First-principles data

| compound | symmetry | theory | result | expt. |
|---|---|---|---|---|
| BaPd(IO3)4 | P1, triclinic | GGA-PBE | a 6.068 Å; cell length b 7.552 Å; c-axis length 8.215 Å; angle between the b and c axes 105.18 °; β angle 95.38 °; interaxial angle gamma 112.78 ° | - |
| rock-salt lithium bromide | - | optB88-vdW | bulk modulus B0 28 GPa | bulk modulus 23.83 GPa (rock salt, 300 K, isothermal, from single-crystal elastic constants, ultrasonic pulse) |
| rock-salt lanthanum monophosphide | Fm-3m, cubic | r2SCAN0 | E_f -2.0 eV per atom | formation enthalpy -72.2 kcal/mol (NaCl type) |
| NaCl-type gadolinium(III) nitride | - | vdW-DF2 | a 5.089 Å | a = 4.99 Å (NaCl type) |